Simulation summary

Experiment gives ScYO3 (perovskite, Pnma) a density of 4.931 g/cm³ (from unit-cell volume).
Q: What does DFT (r2SCAN) give for orthorhombic ScYO3 (Ibca, no. 73)?
A: The density ρ is 4.51 g/cm^3, the ΔE vs. competing phases is 38 meV/atom and the cohesive energy of the solid is 7.16 eV atom⁻¹.